Computed values

- Al₃RhTb₂ in P6₃/mmc, #194, (112̄0) slab: r2SCAN meta-GGA work function 3.59 eV
- FeGe₂Mn₃ in Ibam, #72, (010) slab: r²SCAN+rVV10 work function 4.21 eV
- Mo₂O₆W in P4₂/mnm, #136, (110) slab: r2SCAN meta-GGA work function 4.93 eV
- Co₃Fe₂Mn in P4/mmm, #123, (110) slab: r2SCAN meta-GGA work function 4.80 eV
- MgAg6Sn in P4/mmm, (100) surface: r2SCAN meta-GGA work function 4.48 eV
- CoGeMn₂ in Imm2, #44, (100) slab: r2SCAN meta-GGA work function 3.89 eV
- CNbZr₃ in C2/m, #12, (110) slab: r2SCAN meta-GGA work function 3.26 eV
- GaPr₂ in Pnma, #62, (001) slab: r²SCAN+rVV10 work function 2.79 eV